Task: estimate the DFT-PBEsol result for MnFe2Al3 [P4/mmm].
Answer: lowest zone-centre optic mode frequency (negative when imaginary) 173.7 1/cm

Task: estimate the MACE-MPA-0+D3(BJ) (machine-learned potential) result for PtZr2S3Se3 [R3].
Answer: V/N 22.5 A^3/atom

Q: What does WC give for EuGe2-type BaSi2 (ε_biax = +0.75% in the (11-20) plane)?
A: The electronic DOS in a window of about ±0.2 eV centered on the Fermi energy is 0.267 states/eV per atom and the average vF is 5.976 10⁵ m/s.

Q: What does DFT-PBEsol give for Ru2Ni3Al3Si2 [#38] (ε_biax = +3% in the (001) plane)?
A: The electronic DOS in a window of about ±0.2 eV centered on the Fermi energy is 0.354 states/eV per atom, the elastic strain energy is 24.03 meV per atom and the average in-plane stress (σxx + σyy)/2 (tensile > 0) is 10.04 GPa.

Q: What does DFT-PBEsol give for rock-salt YAs?
A: The electronic DOS in a window of about ±0.2 eV centered on the Fermi energy is 0.117 states/eV per atom.

Q: What does r2SCAN0 give for Ba5Sb2OSe [P4/mmm]?
A: The computed minimum direct band gap is 1.950 eV.

Q: What does DFT-HSE06 give for KLiTeBr4Cl2 [#5]?
A: The computed energy band gap is 3.37 eV.

Task: estimate the MACE-MPA-0 (machine-learned potential) result for NaAlAsH [#186].
Answer: V/N 18.9 A^3/atom

Q: What does r2SCAN+rVV10 give for B2 TiAu [#221] (under an applied pressure of 7.5 GPa)?
A: The computed energy band gap is 0.00 eV.

Task: estimate the r2SCAN+SOC result for SrCaPtCuAl4 [#1].
Answer: computed energy band gap 0.00 eV

Task: estimate the DFT (LDA) result for 1T-PdSe2 [P-3m1].
Answer: electronic DOS in a window of about ±0.2 eV centered on the Fermi energy 0.404 states/eV per atom and average vF 5.782 10⁵ m/s

Task: estimate the DFT-PBEsol result for Cd3NbAu4 [#123].
Answer: theoretical density 14.15 g cm⁻³, average distance from each atom to its closest neighbor 2.900 angstrom, length of lattice vector a 2.978 angstrom, lattice parameter c 16.12 angstrom and average nearest-neighbor distance at the 12-coordinate Cd site 2.949 angstrom